According to one-shot HSE06 on r2SCAN+rVV10 orbitals and geometries, a free-standing (011) film of 8 cation layers cut from monoclinic (P21/c) Hf0.5Zr0.5O2 (Hf and Zr in alternate planes, with 3 HCl taken up on each face per 38 Å² cell) (remark: not checked against measurements; some molecules are loosely bound and turn easily; sensitive to the arrangement of H) has a change in ionization potential relative to the bare film (from the bulk VBM, averaged over both surfaces) of 2.07 eV.